Calculated properties

* orthorhombic AgAl₃Ni₂ (space group Cmmm): GGA-PBEsol volume 13.1 Å^3/atom